{"compound": "reaction Ru(EtCp)2* → Ru(cyclo[C(CHCH3)CHCHCHCH])(EtCp)* + H* on Ru(0001) precovered with 5.0 H per nm²", "system": "1.59 nm² cell", "method": "harmonic transition-state theory on r2SCAN+rVV10//rev-vdW-DF2", "remark": "the same calculation in rev-vdW-DF2 missed its lab check on clean surfaces' barriers; the search may have missed a lower arrangement of the layer; may be too fast, as any rise to the separated fragments isn't counted", "log10 of the forward rate constant in s⁻¹ (200 °C)": 9.2, "log10 of the forward rate constant in s⁻¹ (300 °C)": 9.8, "log10 of the forward rate constant in s⁻¹ (400 °C)": 10.3}